First-principles data

formula; system; method; remark; result
ZrO2(-111) (monoclinic, hydroxylated, bridging OH at 4.5 nm⁻²); "N atom (bonded to 2 H and C, and to Zr of the surface; donating an H bond to O) of intact adsorbed BuNH2, coverage 0.75 per nm²"; PBEsol ΔSCF on r2SCAN+rVV10 geometries; "not checked against measurements; a bond of the surface opens"; core-level N 1s binding-energy shift (relative to N bonded to 2 H and C in gaseous BuNH2) -0.68 eV
Al2O3-on-GaN heterostructure with (0001) substrate orientation; "N atom (bonded to 3 Ga at 1.84 Å; 2.3 Å from the defect's centre; 6.4 Å into the GaN from the interface at the N face (000-1) of GaN) at a Ga vacancy (charge -3; 4.2 Å into the GaN from the interface at the N face (000-1) of GaN) in a stack"; PBEsol ΔSCF on HSE06 geometries; "atoms' shifts narrowly missed their lab check; one small model of the interface; the glass has partly ordered"; "N 1s core-level shift relative to the same atom in the defect-free structure -2.30 eV; N 1s initial-state shift referenced to the same atom without the defect -2.34 eV; final-state (screening) contribution to the N 1s binding energy shift relative to the same atom in the defect-free structure 0.04 eV"
SiO2-on-GaN heterostructure with (1-100) substrate orientation; "N atom (bonded to 4 Ga at 1.88 to 2.01 Å; 3.3 Å from the defect's centre; 3.4 Å into the GaN from the interface) at an N vacancy (charge +3; 4.4 Å into the GaN from the interface) in a stack"; HSE06 ΔSCF; "atoms' shifts narrowly missed their lab check; one small model of the interface"; N 1s core-level shift relative to the same atom in the defect-free structure 1.52 eV
epitaxial Al0.25Ga0.75N on GaN(0001) with no misfit strain relaxation; "N atom (bonded to 4 Ga at 1.91 to 1.99 Å; 2.3 Å from the defect's centre; 3.6 Å into the GaN from the interface at the N face (000-1) of GaN) at interstitial H (charge -1; 2.3 Å into the GaN from the interface at the N face (000-1) of GaN) in a stack"; r2SCAN ΔSCF on HSE06 geometries; "atoms' shifts narrowly missed their lab check; one small model of the interface; the alloy is an ordered stand-in"; E_B(N 1s) − ⟨E_B⟩(N 1s inside defect-free GaN) -0.60 eV